Simulation summary

formula & symmetry & system & theory & remark & result \\
\hline
monoclinic Au$_{12}$Ba & C2/m, #12 & In replacing Au (In$_{Au}$) (site 2 of 3), 1 in 24 & r2SCAN & - & electronic density of states near the Fermi level (within about 0.4 eV) 0.259 states/eV per atom \\
trigonal CuZnPt$_{7}$ & P312, #149 & - & PBEsol & - & electronic density of states near the Fermi level (within about 0.4 eV) 0.847 states/eV per atom; isotropic shear modulus μ (Hill approximation) 84.80 GPa; modulus of elasticity (Hill average) 229.2 GPa; highest Γ-point phonon frequency of the simulation cell 207.7 1/cm; ΔH$_{mix}$ relative to Pt$_{7}$Cu$_{2}$ (P-31m) and Pt$_{7}$Zn$_{2}$ (P-31m) -13.57 meV/atom; Poisson's ratio (Hill) 0.352 \\
SrCaSi4 & P-3m1 & Sc substituting for Ca, 1 in 4 & LAK & - & electronic density of states near the Fermi level (within about 0.4 eV) 0.199 states/eV per atom \\
In6AsSb5 & Amm2 & - & r2SCAN & doubtful: it relaxed to a cell whose proportions differ from the given one's by over 8% & electronic density of states near the Fermi level (within about 0.4 eV) 0.382 states/eV per atom \\